Task: estimate the r2SCAN+rVV10 result for the SnSi5 (0 1 0) surface [Imm2, No. 44] (H-capped slab of thickness 5.9 Å) (remark: doubtful: it includes the strain energy of another functional's geometry).
Answer: surface energy γ relative to the bulk crystal and gas-phase H2 0.247 J m⁻²

Q: What does DFT-PBEsol give for the hexagonal diamond tin (0001) surface (H-capped slab of thickness 15.1 Å)?
A: The surface energy γ relative to the bulk crystal and gas-phase H2 is 0.374 J m⁻².

Q: What does DFT-PBE give for the SiGe (0 1 0) surface [Cm, No. 8] (H-capped slab of thickness 7.9 Å) (remark: doubtful: it includes the strain energy of another functional's geometry)?
A: The surface energy γ relative to the bulk crystal and gas-phase H2 is 0.240 J m⁻².

Task: estimate the DFT-PBE result for the (11-20) surface of SnGe4Si [P3m1] (4.1 Å film, hydrogen-capped).
Answer: surface energy γ relative to the bulk crystal and gas-phase H2 0.248 J m⁻²

Task: estimate the DFT-r2SCAN result for the (11-20) surface of Si2GeSn [P3m1] (4.1 Å film, hydrogen-capped).
Answer: surface energy γ relative to the bulk crystal and gas-phase H2 0.204 J m⁻²

Q: What does PBE+D4 give for the 4H-silicon carbide (10-10) surface [P63mc, No. 186] (H-capped slab of thickness 8.0 Å) (remark: doubtful: it includes the strain energy of another functional's geometry)?
A: The surface energy γ relative to the bulk crystal and gas-phase H2 is 0.230 J m⁻².

Q: What does DFT-PBE give for the R8 germanium (11-20) surface [R-3, No. 148] (H-capped slab of thickness 7.5 Å)?
A: The surface energy γ relative to the bulk crystal and gas-phase H2 is 0.463 J m⁻².

Q: What does DFT (LDA) give for the SnSi2Ge3 (1 0 0) surface [I-4m2, No. 119] (H-capped slab of thickness 6.1 Å) (remark: doubtful: it includes the strain energy of another functional's geometry)?
A: The surface energy γ relative to the bulk crystal and gas-phase H2 is 0.111 J m⁻².

Task: estimate the PET-OMAD-S (machine-learned potential) result for the Si5C (1 0 0) surface [I-4m2, No. 119] (H-capped slab of thickness 7.1 Å).
Answer: surface energy γ relative to the bulk crystal and gas-phase H2 -0.276 J m⁻²

Q: What does DFT-PBEsol give for the (100) surface of Si3GeSn2 [I-4m2] (6.2 Å film, hydrogen-capped)?
A: The surface energy γ relative to the bulk crystal and gas-phase H2 is 0.270 J m⁻².

Task: estimate the PW91 result for the SnSi2 (11-20) surface [P3m1, No. 156] (H-capped slab of thickness 6.2 Å) (remark: doubtful: it includes the strain energy of another functional's geometry).
Answer: surface energy γ relative to the bulk crystal and gas-phase H2 0.133 J m⁻²

Task: estimate the r2SCAN+rVV10 result for the (1 1 0) surface plane of diamond (carbon) (H-capped slab of thickness 3.8 Å) (remark: doubtful: it includes the strain energy of another functional's geometry).
Answer: surface energy γ relative to the bulk crystal and gas-phase H2 -0.599 J m⁻²